Simulation summary

Compound, System, Theory, Remark, Morse estimate of the anharmonic vibrational wave number [cm-1]
β-Si3N4(0001) with 6.0 NH2 and 6.0 NH per nm², "band of the N-H stretch of weakly hydrogen-bonded NH bonded to two Si (one mode per cell) at the reacting site before the step N-H* + SiMe3Cl → N-SiMe2Cl* + CH4, 1.5 nm² cell", r²SCAN+rVV10, such values missed their lab check in r2SCAN+rVV10; rough for a hydrogen-bonded group, 3222
alpha-cristobalite SiO2 (101) surface carrying 4.9 × 10¹⁴ single silanols/cm², "band of the O-H stretch of hydrogen-bonded OH bonded to Hf and Si (one mode per cell) at the reacting site before the step O-HfCl3* + NH3 → O-HfCl2(NH2)* + HCl (earlier: HfCl4 binds at O-H and loses Cl as HCl), 1.6 nm² surface cell", r²SCAN+rVV10, such values missed their lab check in r2SCAN+rVV10; rough for a hydrogen-bonded group, 3326
hydroxyl-terminated α-Al2O3(0001) (15.3 μ-OH/nm²), "band of the O-H stretch of hydrogen-bonded OH bonded to two Al and Hf (2 modes per cell) at the reacting site after the step O-H* + HfI4 → O-HfI3* + HI, 1.4 nm² surface cell", r²SCAN+rVV10, such values missed their lab check in r2SCAN+rVV10; the product may have lower forms; rough for a hydrogen-bonded group, 3141